Computed values

Crystal, System, Theory, Remark, Result
amorphous In-Zn mixed oxide with a molar In-to-Zn ratio of 1:2, "Zn atom (bonded to 5 O; 3.35 Å from the defect) at interstitial H (charge +1; as a hydroxyl; nearest metals Zn at 2.5 Å, Zn at 2.6 Å, Zn at 2.6 Å, Zn at 2.7 Å and Zn at 2.9 Å)", HSE06 on r2SCAN geometries, such values missed their lab check; a learned potential made the glass, quadrupole coupling C_Q of ⁶⁷Zn -8.4 MHz
amorphous Ga-Zn mixed oxide with a molar Ga-to-Zn ratio of 1:5, "Zn atom (bonded to 4 O; 3.88 Å from the defect) at interstitial H (charge +1; as a hydroxyl; nearest metals Ga at 2.5 Å, Zn at 2.6 Å, Zn at 2.9 Å, Zn at 2.9 Å and Zn at 3.0 Å)", HSE06 on r2SCAN geometries, such values missed their lab check; a learned potential made the glass, quadrupole coupling C_Q of ⁶⁷Zn -20.2 MHz
amorphous Ga-Zn mixed oxide with a molar Ga-to-Zn ratio of 1:1, "Zn atom (bonded to 5 O; 3.90 Å from the defect) at interstitial H (charge -1; as H on metal; nearest metals Zn at 1.7 Å, Zn at 1.8 Å, Ga at 3.0 Å, Ga at 3.1 Å and Ga at 3.1 Å)", r2SCAN, "such values missed their lab check; a learned potential made the glass; usually not the lowest form at this charge; the sign means little, as η is near 1", quadrupole coupling C_Q of ⁶⁷Zn 19.4 MHz; field-gradient asymmetry η 1
amorphous Ga-Zn mixed oxide with a molar Ga-to-Zn ratio of 1:2, "Zn atom (bonded to 3 O and 1 H; to 4 O without the defect; 1.94 Å from the defect) at an O vacancy holding one H (charge -1; as H on metal; the missing O was bonded to 1 Ga and 3 Zn; nearest metals Ga at 1.8 Å, Zn at 2.1 Å, Zn at 2.2 Å, Zn at 2.8 Å and Zn at 3.2 Å)", LAK on r2SCAN geometries, "such values missed their lab check; a learned potential made the glass; metals trap two of the electrons, and in HSE06 such forms are almost never as stable as charge +1", quadrupole coupling C_Q of ⁶⁷Zn 37.9 MHz
a-In–Ga–Zn–O with cation ratio In:Ga:Zn = 2:1:3, "Zn atom (bonded to 4 O; 3.14 Å from the defect) at an O vacancy holding one H (charge +1; as H on metal; the missing O was bonded to 1 Ga and 3 Zn; nearest metals Zn at 1.8 Å, Zn at 2.0 Å, Zn at 2.3 Å, Ga at 2.9 Å and Zn at 3.4 Å)", LAK on r2SCAN geometries, such values missed their lab check; a learned potential made the glass, quadrupole coupling C_Q of ⁶⁷Zn 16.4 MHz
amorphous In-Zn mixed oxide with a molar In-to-Zn ratio of 1:5, "Zn atom (bonded to 4 O; 3.44 Å from the defect) at an O vacancy holding one H (charge +1; as H on metal; the missing O was bonded to 1 In and 3 Zn; nearest metals Zn at 2.1 Å, Zn at 2.2 Å, Zn at 2.4 Å, In at 2.4 Å and Zn at 3.1 Å)", LAK on r2SCAN geometries, such values missed their lab check; a learned potential made the glass, quadrupole coupling C_Q of ⁶⁷Zn 30.0 MHz
amorphous In-Zn oxide (In:Zn = 1:1), "Zn atom (bonded to 4 O; 3.30 Å from the defect) at interstitial H (charge -1; as H on metal; nearest metals Zn at 1.6 Å, In at 1.9 Å, Zn at 2.2 Å, In at 3.2 Å and In at 3.2 Å)", r2SCAN, such values missed their lab check; a learned potential made the glass; usually not the lowest form at this charge, quadrupole coupling C_Q of ⁶⁷Zn 7.7 MHz; field-gradient asymmetry η 0.85
amorphous In-Zn mixed oxide with a molar In-to-Zn ratio of 1:3, "Zn atom (bonded to 4 O; 2.79 Å from the defect) at an O vacancy (charge +2; the missing O was bonded to 4 Zn; nearest metals Zn at 1.5 Å, Zn at 1.9 Å, Zn at 2.8 Å, Zn at 2.9 Å and Zn at 3.0 Å)", r2SCAN, such values missed their lab check; a learned potential made the glass; includes a lasting rearrangement of the glass, quadrupole coupling C_Q of ⁶⁷Zn 25.3 MHz; field-gradient asymmetry η 0.46